DFT results

- Mg3S2Se (P-3m1), -2% biaxial strain in the (11-20) plane: DFT-LDA total energy per atom referenced to zero strain 7.884 meV/atom, half-trace of the in-plane stress tensor (compression negative) -3.603 GPa